[DFT (r2SCAN)] Be3Ca2Cs2F12 (P2_13): net magnetization = 0.00 μB per atom
[r2SCAN+rVV10] SnCs2Se3 (C2/m): net magnetization = 0.00 μB per atom
[DFT (r2SCAN)] CuIr2Sc3 (P-3m1): net magnetization = 0.00 μB per atom
[DFT (r2SCAN)] CoP2O6 (C2/c): net magnetization = 0.00 μB per atom
[PBE0] LiBeBO3 (P-1): net magnetization = 0.00 μB per atom
[DFT (r2SCAN)] Sc3TiN4 (Cmmm): net magnetization = 0.00 μB per atom
[DFT (r2SCAN)] NiIrB (Fdd2) (remark: the magnetic order is undecided): net magnetization = 0.12 μB per atom
[r2SCAN+U] NiZnLa2O6 (R-3): net magnetization = 0.00 μB per atom
[DFT (r2SCAN)] Ta3Ca2Li2O10 (I4/mmm): net magnetization = 0.00 μB per atom
[DFT (r2SCAN)] CaMg2Sb2 (P-3m1): net magnetization = 0.00 μB per atom
[vdW-DF3-opt2] Cs2N2Cl (C2/m) (remark: the magnetic order is undecided): net magnetization = 0.03 μB per atom
[DFT (r2SCAN)] Ga3CuP2Se2 (P-4m2): net magnetization = 0.00 μB per atom
[DFT (r2SCAN)] HgSnS3 (C2221): net magnetization = 0.00 μB per atom
[r2SCAN+rVV10] PdGeTe4 (P2/m): net magnetization = 0.00 μB per atom
[DFT (r2SCAN)] Mn3FeGe2 (Ibam): net magnetization = 0.00 μB per atom
[hybrid DFT (HSE06)] GaCuSeS (Cc): net magnetization = 0.00 μB per atom
[r2SCAN+rVV10] Sr3P2 (tristrontium diphosphide) (I-42d): net magnetization = 0.00 μB per atom
[r2SCAN+U] MnSb4O12 (P1): net magnetization = 0.00 μB per atom
[DFT (r2SCAN)] Co5Ta3B2 (P4/mbm): net magnetization = 0.00 μB per atom
[DFT (r2SCAN)] Pd4Te (Fdd2): net magnetization = 0.00 μB per atom
[DFT (r2SCAN)] Al2GaMn (I4/mmm): net magnetization = 0.00 μB per atom
[DFT (r2SCAN)] Hg3Dy2 (I4/mmm) (remark: 4f moments left out): net magnetization = 0.00 μB per atom
[r2SCAN+rVV10] PbSe (lead(II) selenide) (Pm-3m): net magnetization = 0.00 μB per atom
[DFT (r2SCAN)] OsScHo (P-62m) (remark: 4f moments left out): net magnetization = 0.00 μB per atom